Calculated properties

(0001)-oriented wurtzite Al0.67Sc0.33N between shorted (110)-oriented molybdenum electrodes, 8 cation planes thick, ordered alloy with zigzag chains of the rarer cation, bcc Mo strained to fit the film, abrupt single-domain model, with 1/3 H added for each outermost cation at its top interface, polarized away from the top interface
functional: PBEsol with a finer k-mesh on r²SCAN+rVV10 geometries
remark: not checked against measurements; includes any change in the interface's reconstruction
energy change from the stoichiometric interface (relative to H2 at 0 K, uncorrected): -0.09 eV per H added

orthorhombic (Pca2_1) Hf0.5Zr0.5O2(001) ferroelectric capacitor with Ti-terminated TiN(111) electrodes at zero bias, film: 8 cation layers of ordered alloy, electrodes: rock-salt TiN strained to film, model: abrupt and single-domain, P reference: cubic fluorite, top interface: 1/2 H added per outermost cation, P direction: away from top
functional: PBEsol on r²SCAN+rVV10 geometries
remark: not checked against measurements; the film became distorted at an interface; the reference film became distorted at an interface; includes any change in the interface's reconstruction
energy change from the stoichiometric interface (relative to H2 at 0 K, uncorrected): -0.68 eV per H added

a shorted capacitor of polar (Pca21) ZrO2 (001) between Ti-ended TiN(111) electrodes, 8 cation planes thick, rock-salt TiN strained to fit the film, abrupt single-domain model, polarization counted from cubic fluorite, with 1/2 H added for each outermost cation at its top interface, polarized away from the top interface
functional: spin-polarized r²SCAN+rVV10 on geometries relaxed without spin
remark: not checked against measurements; includes any change in the interface's reconstruction
energy change from the stoichiometric interface (relative to H2 at 0 K, uncorrected): -0.68 eV per H added

Pca2_1 Hf0.5Zr0.5O2(111) ferroelectric capacitor with Ir(111) electrodes under short-circuit boundary conditions, 6 cation planes thick, ordered alloy, fcc Ir strained to fit the film, abrupt single-domain model, polarization counted from cubic fluorite, with 1/2 H added for each outermost cation at its top interface, polarized away from the top interface
functional: PBEsol with a finer k-mesh on r²SCAN+rVV10 geometries
remark: not checked against measurements; includes any change in the interface's reconstruction
energy change from the stoichiometric interface (relative to H2 at 0 K, uncorrected): -0.41 eV per H added